First-principles data

r2SCAN+rVV10 predicts that a single Au atom on free-standing graphene with a double vacancy in its 555-777 reconstruction (as adsorbed) (remark: this method missed its lab check) has an out-of-plane distance from the center plane of the sheet of 2.23 Å. r2SCAN+rVV10 predicts that single K atom on free-standing graphene with a six-atom vacancy (one ring removed) whose 6 edge atoms are each terminated by one H (as adsorbed) (remark: this method missed its lab check) has an out-of-plane distance from the center plane of the sheet of 2.55 Å.